Calculated properties

| compound | system | functional | remark | r‡(O–O), breaking bond [Å] | total net Bader charge of the adsorbed species in the TS geometry [e] | ZPE correction to the forward barrier [eV] |
|---|---|---|---|---|---|---|
| reaction O2* → 2 O* on Al/Cu-terminated η2-CuAl(001) (axes b < c < a) | - | rev-vdW-DF2 | the saddle has no imaginary mode on a rigid slab; it probably has a faster way to split; the saddle is mainly another motion than the bond's breaking | 1.49 | -1.64 | -0.01 |
| the reaction H2O2* → 2 OH* on Ir(111) precovered with 7.8 Cl per nm² | 1.03 nm² cell | rev-vdW-DF2 | the saddle has no imaginary mode on a rigid slab; the layer rearranges into a higher form than its reference, and a lower one may exist; the search may have missed a lower arrangement of the layer; the saddle is mainly another motion than the bond's breaking | 1.50 | 0.07 | -0.02 |